DFT results

| Compound | Symmetry | Theory | Remark | Result |
|---|---|---|---|---|
| TiWAl6 | #123 | EAM (force field) | doubtful: it relaxed to a cell whose proportions differ from the given one's by over 8% | isotropic shear modulus μ (Hill approximation) 25.21 GPa; Hill-averaged Young's modulus 68.67 GPa; elastic tensor component C11 107.8 GPa; elastic tensor component C12 75.32 GPa; elastic tensor component C13 69.93 GPa; elastic tensor component C33 100.7 GPa |
| Mg4Se3S | #221 | DFT-PBEsol | - | isotropic shear modulus μ (Hill approximation) 46.67 GPa; Hill-averaged Young's modulus 114.0 GPa; highest phonon frequency at q = 0 for the cell used in the calculation 243.0 cm⁻¹; ΔH_mix relative to MgS (Fm-3m) and MgSe (Fm-3m) 15.82 meV atom⁻¹; Voigt-Reuss-Hill Poisson ratio ν_VRH 0.222; polycrystalline longitudinal sound velocity 5.789 km/s |